First-principles data

Calculations on FePdAs (P21/m) with r²SCAN yield a bulk modulus of 127 GPa. Calculations on BiSi2Se6 (P21, #4) with r2SCAN+rVV10 yield a density of 4.76 g/cm³, an energy above competing phases of 42 meV/atom and a cohesive energy of 3.57 eV/atom. Calculations on LiLa4ScTiO10 (P21) with HSE yield a theoretical band gap of 5.1 eV. With r²SCAN, we obtain for BaFeN2 (Cmce) a magnetic moment of 0.0 μB/atom. Calculations on VI2 (Pnnm) with r2SCAN+U+rVV10 yield a lead of the best altermagnetic order over the best other of -10.1 meV per magnetic atom. With r2SCAN+rVV10, we obtain for aluminum sulfide (R3m, #160) a volume of 20 Å³/atom. Calculations on TaGe9 (Cmcm, #63) with r²SCAN yield a formation energy of 0.0 eV/atom. With r²SCAN, we obtain for BaGeTeO6 (P312, #149) a density of 5.44 g/cm³, an energy above competing phases of -55 meV/atom and a cohesive energy of 4.76 eV/atom.